Calculated properties

With B3LYP-D4/C-PCM, we obtain for the intermediate (IM) on the aqueous-phase pathway for Si–Ge bond breaking by HF in the Si(GeH$_{3}$)$_{2}$F-GeH$_{3}$ cluster model of SiGe (3 further explicit waters, etchant at 1 mol/L, associative path; at this point: adduct) a Si–Ge distance to the leaving group of 2.397 Å. Calculations on TS3 (SiH(GeH$_{3}$)(SiH$_{3}$)-GeH$_{3}$ + HF, Si–Ge cleavage path, SiGe cluster model, aq.) (3 further explicit waters, etchant at 1 mol/L, associative path; at this point: H transfer) with B3LYP-D4/C-PCM yield a Si–Ge distance to the leaving group of 3.733 Å and an unsigned wavenumber of the imaginary mode of 782 cm-1.